| Formula | Symmetry | Case | Functional | Remark | E_vac − EF [eV] | measured |
|---|---|---|---|---|---|---|
| hexagonal Co | P63/mmc | (11-26) slab, stepped surface with (0001) terraces, unreconstructed | RPBE on rescaled PBEsol geometries | not checked against measurements | 4.12 | Co (phase not stated): work function 5 eV (typical literature value) |
| Cu(111) surface alloy with 25 at.% Mo in the outermost layer | - | - | r²SCAN+rVV10 | the added element's arrangement is assumed | 4.75 | - |
| cubic RuAl | Pm-3m | (501) slab, unreconstructed, vicinal to Al-ended (100), second lowest-energy edge termination in PBEsol at midway chemical potentials, whose least coordinated atom is Al with 8 neighbours, with 0.5 fewer Al atoms per period than the crystal and its terraces would have | RPBE on rescaled PBEsol geometries | not checked against measurements | 3.61 | - |
| W(110) | - | - | RPBE | - | 4.67 | - |
| orthorhombic HfSi | Pnma | (111) slab, outer planes as cut: Si/Hf/Si/Si at depths of 0.0/0.1/0.8/1.2 Å, axes: 6.9 × 3.8 × 5.2 Å | optB88-vdW//rev-vdW-DF2 | not checked against measurements | 4.34 | - |
| hexagonal Ru | P63/mmc | (6-1-50) slab, vicinal surface without reconstruction, (10-10) terraces ending in two closely spaced planes, edge termination ranked second in stability by PBEsol, whose most undercoordinated atom is 5-coordinate Ru | r²SCAN+rVV10 on rescaled PBEsol geometries | not checked against measurements; run without spin, though a magnetic state lies lower | 4.59 | Ru (hcp, P63/mmc): work function 4.8 eV (polycrystal) |
| TiN | Fm-3m | (375) surface, unreconstructed, vicinal to N-ended (111), lowest-energy edge termination in PBEsol at midway chemical potentials, whose least coordinated atom is N with 3 neighbours, with 1 fewer N atom per period than the crystal and its terraces would have | PBEsol | not checked against measurements | 4.79 | TiN (Fm-3m): work function 4.6 eV |
| pseudomorphic monolayer of Cu on Ta(110) | - | - | PBEsol | the added element's arrangement is assumed | 3.87 | - |
| TaSi2 | P6422 | (10-10) surface, outer planes as cut: Ta2/Si/Si2/Ta at depths of 0.0/0.8/1.4/2.1 Å | rev-vdW-DF2 | not checked against measurements | 4.27 | TaSi2 (P6222): work function 4.71 eV (298 K) |
| orthorhombic Rh2Si | Pnma | (011) slab, outer planes as cut: Si2/Rh2/Rh2/Rh2 at depths of 0.0/0.1/1.1/1.4 Å, axes: 5.5 × 3.9 × 7.4 Å | RPBE//rev-vdW-DF2 | not checked against measurements | 4.55 | - |
| NiSi | Pnma | (201) surface, outer planes as cut: Si/Ni/Ni/Si at depths of 0.0/0.1/0.9/1.0 Å, axes: 5.2 × 3.4 × 5.6 Å | rev-vdW-DF2 | not checked against measurements | 5.10 | NiSi (Pnma): work function 4.82 eV |
| tetragonal NbAl3 | I4/mmm | (213) slab, outer planes as cut: Al/Nb/Al/Al at depths of 0.0/0.4/0.7/1.1 Å, axes: 3.8 × 3.8 × 8.6 Å | r²SCAN+rVV10//rev-vdW-DF2 | not checked against measurements | 4.30 | - |